Calculated properties

Q: What does r2SCAN+rVV10 give for Ba3PdBi (P21/m)?
A: The magnitude of C$_{Q}$(Bi) is 148 MHz and the max. NQR freq. (Bi) is 24.6 MHz.